Computed values

formula & system & theory & remark & result \\
\hline
InAs (F-43m) with 6.25% of the As atoms replaced by Ge (1.1×10²¹ cm⁻³) & ordered doping with neutral centers, lattice parameters constrained to undoped r2SCAN+rVV10 values, excluding spin-orbit coupling & HSE06 on r2SCAN geometries & this method missed its lab check & increase in the optical absorption threshold energy 0.498 eV; hole conductivity effective mass 0.455 m0; unscreened plasma energy ħω_p 1.84 eV \\
Rb–Au pair (neutral atoms, isolated) & lowest-energy electronic solution found, interaction potential in units of the bare nucleus–nucleus Coulomb energy & scalar-relativistic r2SCAN & not checked against measurements & screening function Φ(R = 1.4 Å) 0.00139; screening function Φ(R = 1.5 Å) 0.000968; screening function Φ(R = 1.6 Å) 0.000662; screening function Φ(R = 1.8 Å) 0.000283; screening function Φ(R = 2 Å) 7.95e-05; screening function Φ(R = 2.2 Å) -3.77e-05 \\
elementary step SiBr$_{2}$* + * → SiBr* + Br* on tetragonal MoSi$_{2}$(112) with Si termination & - & r2SCAN+rVV10//rev-vdW-DF2 & the same calculation in rev-vdW-DF2 missed its lab check & energy barrier for the surface reaction from the adsorbed initial state 0.21 eV; E$_{TS}$ − E(gas-phase reactant) -2.36 eV \\
GaAs (F-43m) with Cd on 1.56% of the Ga sites (3.4×10²⁰ cm⁻³) & periodic array of neutral dopants, at the undoped r2SCAN lattice, no spin-orbit coupling & r²SCAN & not checked against measurements & free-hole density normalized to the dopant density (p/N$_{dop}$) 1 \\
hydroxylated m-ZrO$_{2}$($\bar{1}$11) surface (4.5 bridging OH/nm²) & reaction O-H* + MoO2Cl2 → O-MoO2Cl* + HCl, in-plane cell area 1.33 nm², pressure of the gas 10 Pa & transition-state theory on optB88-vdW//r2SCAN+rVV10 & r2SCAN+rVV10 missed its lab check on sticking probabilities; a higher saddle may lie on the way; the saddle covers only part of the step & log10 k$_{r}$ (reverse reaction, k$_{r}$ in s⁻¹) at 250 °C 5.9; lg of the reactive collision probability at the surface at 250 °C 0.0 \\
gas-phase dissociative ionization e⁻ + CuCl(NCMe) → Cu(NCMe) + Cl⁺ + 2 e⁻ & NCMe: acetonitrile & PBE0-D3(BJ)//ωB97X-D3(BJ) & not checked against measurements & thermochemical threshold at 0 K 18.02 eV \\
gas-phase reaction Zn(OEt)2 → ZnH(OEt) + MeCHO & - & r2SCAN-D4//PBE0-D3(BJ) & not checked against measurements & enthalpy of activation at 298 K (one step) 131.2 kJ mol⁻¹ \\
silicon (100) surface, 2×1 dimer reconstruction, with one hydrogen atom on each dimer atom & reaction Si-H* + Mo(cht)(CO)3 → Si-Mo(CO)3(cht·H)* (Mo(cht)(CO)3 = tricarbonyl(cycloheptatriene)molybdenum), cell footprint 1.18 nm² & rev-vdW-DF2//r2SCAN+rVV10 & r2SCAN+rVV10 missed its lab check on barriers & activation barrier from the adsorbed state 1.02 eV; ΔE$_{TS}$ (vs. separated reactants) 0.51 eV \\